{"compound": "AlGaO3", "space_group": "R3c, rhombohedral", "system": "Li_i^×, 40-atom host supercell", "method": "DFT (PBEsol)", "maximum host-atom displacement [Å]": 0.290}
{"compound": "PdPtIr2Si4", "space_group": "Pm, monoclinic", "system": "Pd_i^×, 32-atom host supercell", "method": "DFT (PBEsol)", "maximum host-atom displacement [Å]": 0.341}